Computed values

Task: estimate the r2SCAN result for an O atom (bonded to 2 In and 2 Zn; 2.67 Å from the defect) at an O vacancy holding two H (charge 0; as two H on metals; the missing O was bonded to 4 In; nearest metals In at 2.2 Å, In at 2.3 Å, In at 2.4 Å, In at 2.8 Å and Zn at 3.0 Å) in amorphous InGaZnO_x (In/Ga/Zn molar ratio 2/1/3) (remark: such values missed their lab check; a learned potential made the glass).
Answer: ¹⁷O quadrupole coupling C_Q (eQV_zz/h) -1.61 MHz and EFG tensor asymmetry 0.73